DFT results

Task: estimate the HISS result for a Si dangling bond (backed by two Si and one O) with added O near the interface of SiO2 on Si0.75Ge0.25(001) strained to Si (0.8 Å from interface 2 on the Si0.75Ge0.25 side) (remark: one site in one model; a lower structure may be missing; the passivant also bonds to other atoms; the same calculation in HSE06 missed its lab check).
Answer: transition level above valence band of Si0.75Ge0.25 (0/-1) 0.36 eV